formula; symmetry; case; functional; average volume per atom [Å³/atom]
C6N6O3; P6_3/m; at 4 GPa; LDA; 10.2
PtSnO (platinum tin oxide); P3m1; -; vdW-DF3-opt2; 16.2